At the transition-state theory on PBEsol level, a stepped V(110) surface with a single Ti adatom at a close-packed step (remark: the same calculation in r2SCAN+rVV10 missed its lab check on barriers) shows a rate constant k(25 °C) per path for hops along the step's lower edge of 1.3e+09 s⁻¹, a rate constant k(100 °C) per path for hops along the step's lower edge of 6.1e+09 s⁻¹, a rate constant k(250 °C) per path for hops along the step's lower edge of 3.4e+10 s⁻¹ and a rate constant k(400 °C) per path for hops along the step's lower edge of 9e+10 s⁻¹.

At the r2SCAN level, the (Ga_Si–S_C) defect complex in 4H-CSi (4H polytype, charge 0, Cs symmetry, atom: the defect's S, with 3 Si and 1 Ga as neighbours) shows a largest eigenvalue of the on-site force-constant matrix (all other atoms held fixed) of 21.1 eV/Å², a second-largest eigenvalue of the single-atom Hessian (all other atoms frozen) of 19.5 eV/Å² and a smallest eigenvalue of the on-site force-constant matrix with all other atoms held fixed of 16.0 eV/Å².

According to DD-RSH-CAM, Cd on Sb's site in rhombohedral Sb2Te3 (R-3m) (remark: this method missed its lab check) has a max. stable charge state q of 0.00 e and a lowest stable defect charge state of -1 e.

At the r2SCAN+rVV10 level, the ligand transfer F* + Si(CH3)3(NMe2) → NMe2* + SiF(CH3)3, which hands NMe2 to a top Al atom (originally bonded to 2 O and 2 F) on am-Al2O3 with 7.2 F per nm² of surface (1.11 nm² surface cell) (remark: one patch of a glass that a learned potential made; the surface is metastable, as it has a lower form) shows a N-Al separation at the saddle point (bond formed in the reaction) of 1.86 Å, a Si-F separation at the saddle point (bond formed in the reaction) of 1.78 Å, an interatomic Si-N distance in the activated complex (bond cleaved by the reaction) of 2.42 Å, an interatomic F-Al distance in the activated complex (bond cleaved by the reaction) of 1.91 Å and a lower bound on the imaginary frequency of the first-order saddle point of 79 cm^-1.

According to HSE06, the (Au_Si–Te_Si) defect complex in c-Si (ground-state structure at each charge state q) (remark: the spin is unsure) has a ΔE^f (q = +1, EF = Ev, hydrostatic, ΔV/V0 = -1.5%) of 147 meV, a ΔE^f (q = +1, EF = Ev, hydrostatic, ΔV/V0 = +1.5%) of -144 meV, a ΔEf at -2% biaxial strain in the (001) plane, lowest-energy defect orientation, q = +1, EF = E_VBM of 141 meV, a ΔEf at +2% biaxial strain in the (001) plane, lowest-energy defect orientation, q = +1, EF = E_VBM of -275 meV and a formation enthalpy change of the defect in charge state +1 with uniaxial loading along [110] to +1% strain, preferred orientation, Fermi energy at the valence-band edge of -94 meV.

According to r2SCAN ΔSCF on r2SCAN+rVV10 geometries, a surface O atom (bonded to 2 Hf, and to Al of the adsorbate; 0.1 Å above the adsorbate-free surface's top heavy atom; O-Hf 1.98 to 2.39 Å, O-adsorbate Al 1.79 Å) beside reacted AlEt3 (split into C4H10Al (on Hf and O) and C2H5 (on Hf)) on pristine (001) facet of m-HfO2 (0.95 nm⁻² coverage) (remark: its lab check passed, but had no case like this; the surface is metastable, as it has a lower form; other products may be lower) has an O 1s binding energy (referenced to the vacuum level of the adsorbate-free surface, calibrated to one measured line) of 535.57 eV, a ΔEB(O 1s) relative to the substrate line of -0.48 eV, an O 1s core-level shift excluding final-state screening, relative to the same line of the substrate of -0.76 eV and a final-state component of the O 1s CLS (referenced to the substrate line) of 0.28 eV.

According to HSE06 on r2SCAN+rVV10 geometries, wurtzite AlN with Zn on 8.33% of the cation sites and Hf on 8.33% of the cation sites ((0001) film at -1% biaxial strain, one quasi-random Al40Zn4Hf4N48 cell, uniform polarization reversal through the layered hexagonal structure) (remark: not checked against measurements) has a transition-state energy for polarization switching, relative to the initial polar state of 429.5 meV per formula unit.

According to DD-PBE0 on r2SCAN geometries, one extra Co atom in a BPSG network with three B and two P to every 14 Si (ground-state site in each structural model, averaged over models) (remark: not checked against measurements; the glass is a bond-switching model) has a (2+/+) level relative to the valence band maximum of 5.20 eV, a (+/0) level relative to the valence band maximum of 5.70 eV and a (0/−) level relative to the valence band maximum of 7.15 eV.

At the r2SCAN level, N-site-doped AlN (P63mc, [S]/([S]+[N]) = 6.25%, N_S = 3.0×10²¹ cm⁻³) (without spin-orbit coupling, periodic arrangement of neutral dopant atoms, undoped bulk r2SCAN cell dimensions) (remark: not checked against measurements) shows a net magnetic moment per dopant of 1 μB, a μ(S) of 0.00 μB and a spin moment on the atoms adjacent to S of 0.22 μB.

At the HSE06 on r2SCAN geometries level, an O atom (bonded to 2 In and 2 Zn; 2.59 Å from the defect) at interstitial H (charge +1; as a hydroxyl; nearest metals Zn at 2.3 Å, In at 2.7 Å, Zn at 2.8 Å, In at 2.9 Å and Zn at 3.0 Å) in amorphous ternary oxide containing indium and zinc in a mole ratio of 1 to 2 (remark: such values missed their lab check; a learned potential made the glass; includes a lasting rearrangement of the glass) shows a C_Q (e²qQ/h) of ¹⁷O of -1.55 MHz.

At the HSE06-D3(BJ)//r2SCAN+rVV10 with a ωB97M-V cluster correction level, the etch step (*O)2SiCl2 + HCl(g) + H2O(g) → (*O)SiCl3 + *OH + H2O(g) (HCl breaking the Si-O back bond, with H2O as the proton's relay) on α-quartz SiO2(0001) surface with 9.7 geminal OH groups per nm² (1.44 nm² surface cell) (remark: r2SCAN+rVV10 missed its lab check on barriers; a lower path may exist) shows an ETS (relative to separated reactants) of 1.30 eV and a backward activation energy Ea,b (adsorbed products as reference) of 1.24 eV.

At the RPBE on rescaled r2SCAN geometries level, an unsupported Ø 0.78 nm nanowire with [100] axial orientation, made of CoSi (P2_13, No. 198) (20 atoms per unit cell, composition Co10Si10, T = 300 K, transport along the wire axis) (remark: not checked against measurements; functionals differ widely on its moments) shows a G_ball of 1.68 G₀, a specific ballistic conductance Gb/A of 0.263 ×10¹⁵ S/m², a ballistic conductance per area normalized to the bulk value of 3.49 and a conductivity relative to bulk at the same constant relaxation time of 2.32.

At the transition-state theory with Eckart tunneling on ωB97M-V//ωB97X-D3(BJ) level, the gas-phase protolysis InH2(CH3) + H2 → InH3 + CH4 (remark: this method missed its lab check on rates) shows a log₁₀ of the second-order rate constant (cm³ molecule⁻¹ s⁻¹) in the infinite-pressure limit at 100 °C of -31.9, a log₁₀ of the second-order rate constant (cm³ molecule⁻¹ s⁻¹) in the infinite-pressure limit at 200 °C of -28.0, a log₁₀ of the second-order rate constant (cm³ molecule⁻¹ s⁻¹) in the infinite-pressure limit at 300 °C of -25.3 and a log₁₀ of the second-order rate constant (cm³ molecule⁻¹ s⁻¹) in the infinite-pressure limit at 400 °C of -23.4.

At the r2SCAN+rVV10 level, an O atom (bonded to H and C, and to 2 Mo of the surface) of intact adsorbed tBuOH on clean Mo(110) (0.89 nm⁻² coverage) shows a d(O–H) of 0.98 Å, a d(O–C) of 1.51 Å, a min. O-Mo bond length (to surface) of 2.36 Å, a longest adsorbate–surface O–Mo bond of 2.40 Å and a height above the topmost non-hydrogen atom of the adsorbate-free surface of 2.0 Å.

According to rev-vdW-DF2, the reaction Al(CH3)3* → Al(CH3)2* + CH3* on Al-terminated θ-CuAl2(001) precovered with 2.2 Me-amd per nm² (1.83 nm² cell, Me-amd: N,N'-dimethylacetamidinate) (remark: the layer has a lower arrangement that the search missed) has an aluminum-carbon distance in the activated complex (bond being broken) of 2.72 Å, an imaginary frequency of the transition state (magnitude, rigid slab) of 91 cm^-1, a q_Bader(ads) at the TS of -0.77 e and an E_ZPE(TS) − E_ZPE(IS) of 0.03 eV.

At the r2SCAN level, the (N_O–V_Al) defect complex in rhombohedral AlLaO3 (charge +2, atom: Al with 5 O at 1.78 to 1.88 Å, 3.6 Å from the defect) shows a ground-state Bader charge of Al of 2.50 e and an Al Bader charge variation ΔQ with respect to the perfect lattice of -0.02 e.